RhCo(112̄0) surface in R3̄m, no. 166, 3.9 Å thick
functional: PBEsol
work function φ: 4.4 eV

CsLiTeO4 in I-4
functional: PET-MAD-S 1.6+D3(BJ) (machine-learned potential)
average volume per atom: 20 Å^3/atom

Zr₂AlN in P6₃/mmc, no. 194
functional: PBEsol
length of lattice vector a: 3.221 Å
c lattice constant: 14.30 Å
ρ: 5.773 g/cm3
mean nearest-neighbour distance: 2.427 Å
minimum distance between any two atoms: 2.247 Å

Co₃Ni₂Cu in P3̄m1, no. 164
functional: EAM (force field)
bulk elastic modulus: 166 GPa